Compound	Symmetry	System	Method	Remark	Result
LaYPS	R3m, No. 160	(11$\bar{2}$0) slab, 4.0 Å film	HSE06	-	work function Φ 2.38 eV
Ba2Ir3O9	I23	P substituting for O (site 2 of 2), 1 in 18	r2SCAN+SOC	-	density of states within about 0.4 eV of the Fermi energy 0.413 states/eV per atom
strontium indium nitride (SrInN)	P4/nmm, No. 129	(100) slab, 7.7 Å film	r2SCAN+D3(BJ)-ATM	-	surface energy 0.97 J m⁻²
Y$_{8}$NSe$_{3}$S$_{3}$	R$\bar{3}$m, No. 166	neutral S monovacancy (VS), 30-atom cell, from the pure elements	r2SCAN	-	E$_{f}$ 4.85 eV
SrRu2SiP	I4mm	Cu substituting for Ru, 1 in 10	HSEsol	-	density of states within about 0.4 eV of the Fermi energy 0.249 states/eV per atom
Rh-Ag-In compound Rh$_{5}$AgIn$_{4}$	P4/mmm, No. 123	-	PBEsol	-	lowest optical-branch frequency at the BZ center (negative for an imaginary mode) 57.77 cm-1
SnSi3O8	P-4m2	-	r2SCAN	doubtful	harmonic mean of the directional hole effective masses 2.340 m₀
nickel aluminum telluride (Ni$_{6}$AlTe$_{2}$)	Cm, No. 8	neutral Al monovacancy (VAl), 36-atom cell, from the pure elements	HSE06	doubtful: it includes the strain energy of another functional's geometry	E$_{f}$ 4.46 eV